Simulation summary

Ta2Hf2CN3 in P-6m2, on the lattice of Ta2Nb2CN3 by DFT-r2SCAN (remark: doubtful) → density of states within about 0.2 eV of the Fermi energy 0.318 states/eV per atom
RuNbO4 in Cmmm by DFT-PBE → magnetic moment 0.17 μB per atom
trigonal AlBN2 in P3m1, #156, at 4 GPa by PBEsol+D3(BJ) → CBM effective mass 0.47 m0
orthorhombic TaWGe4 in Cmmm, #65 by DFT-PBEsol → ΔE_f -0.17 eV atom⁻¹
hexagonal BaFe2S4 in P6322, #182, +2% uniaxial strain along [11-20] by DFT-PBEsol → c 10.93 Å, ρ_calc 3.613 g/cm^3, mean nearest-neighbour (NN) spacing 2.323 Å, minimum distance from Ba to its nearest neighbors 3.311 Å, longest Ba–neighbour distance in the first coordination sphere 3.521 Å, average strain perpendicular to the loading direction -0.562 %
tetragonal Pt2Fe3 in I4/mmm, #139 by DFT-PBE → ρ_calc 13.73 g/cm^3, mean nearest-neighbour (NN) spacing 2.530 Å, unit-cell parameter a 2.877 Å, c 16.30 Å, avg. NN distance at the Fe site (12 neighbors) 2.639 Å
trigonal ScAlN2 in P3m1, #156, +2.4% uniaxial strain along [11-20] by vdW-DF2 → volume 13.3 Å^3/atom
monoclinic Ga2AlAs3 in Cc, #9 by DFT-PBEsol → CBM effective mass 0.05 m0